Within ωB97M-V//r²SCAN+rVV10, the reaction [C6H5O]* + HfCl4 → Cl* + [C6H5O]HfCl3 at a full inhibitor layer of phenol (bound by phenol + OH* → C6H5O* + H2O; 4.1 per nm²), less one molecule per cell, on amorphous SiO<sub>2</sub> with 4.1 OH/nm² (supercell area of 1.45 nm²) (remark: not checked against measurements; an unconfirmed saddle; one patch of a glass that a learned potential made; the slab has a lower form) is found to have a TS energy relative to separated reactants of 0.58 eV and an E<sub>TS</sub> − E<sub>IS</sub>, with the adsorbed state as initial state (IS) of 1.27 eV.
Within transition-state theory on r²SCAN+rVV10, the reaction [C6H5N]H* + ZnEt2 → [C6H5N]ZnEt* + C2H6 (ZnEt2 = diethylzinc) at a full inhibitor layer of aniline (bound by aniline → C6H6N* + ½ H2; 4.5 per nm²), less one molecule per cell, on clean (100) surface of TiN (10 Pa gas pressure, 1.78 nm² cell) (remark: not checked against measurements; its electronic state is in doubt; with estimated vibrations) is found to have an Arrhenius activation energy for reaction from the adsorbed state (250 °C) of 1.60 eV, a log10 of the attempt frequency for reaction from the adsorbed state in s⁻¹ at 250 °C of 13.3, a log10(k/s⁻¹) from the adsorbed state at 250 °C of -2.1, a log10 of the reverse rate constant in s⁻¹ at 250 °C of -9.7, an Arrhenius activation energy for desorption of the gaseous product at 250 °C of 0.21 eV and a log10 of the frequency factor for desorption of the gaseous product in s⁻¹ at 250 °C of 13.3.
Within transition-state theory on optB88-vdW//r²SCAN+rVV10, bis(ethylbenzene)molybdenum adsorbed on clean a-HfO<sub>2</sub> surface (supercell area of 1.19 nm²) (remark: not checked against measurements; crowded by its periodic images; one patch of a glass that a learned potential made) is found to have an Arrhenius activation energy of molecular desorption at 250 °C of 1.51 eV, a log10 of the molecular desorption rate constant in s⁻¹ at 150 °C of 0.8, a log10 of the molecular desorption rate constant in s⁻¹ at 250 °C of 4.3, a log10 of the molecular desorption rate constant in s⁻¹ at 350 °C of 6.6 and a log10 of the molecular desorption rate constant in s⁻¹ at 450 °C of 8.2.
The reaction HfCp(NMe2)3 → C11H22HfN3* + H* (by C-H scission; HfCp(NMe2)3 = (cyclopentadienyl)tris(dimethylamido)hafnium) at a full inhibitor layer of (dimethylamino)dimethyl(octyl)silane (bound by SiMe2(nOct)(NMe2) → SiC12H28N* + ½ H2; 1.9 per nm²), less one molecule per cell, on bare Ru(0001) surface (10 Pa gas pressure, 1.57 nm² cell) was studied in transition-state theory on r²SCAN+rVV10 (remark: not checked against measurements; assumes that the H is carried off; the reference layer relaxed to a lower form; with estimated vibrations), where its log10(net TOF / s⁻¹) at 150 °C, without competing reactions equals -2.2, its log10(net TOF / s⁻¹) at 250 °C, without competing reactions equals -2.4 and its log10(net TOF / s⁻¹) at 350 °C, without competing reactions equals -3.1.